{"formula": "Ba2SrMn2O8", "sg": "R-3m", "xc": "r²SCAN+rVV10", "remark": "doubtful", "orientationally averaged effective hole mass (harmonic average) [m0]": 4.628}
{"formula": "KPS", "sg": "P21/m", "xc": "PBEsol", "remark": "doubtful: the gap is so narrow that the bands may be inverted", "orientationally averaged effective hole mass (harmonic average) [m0]": 0.416}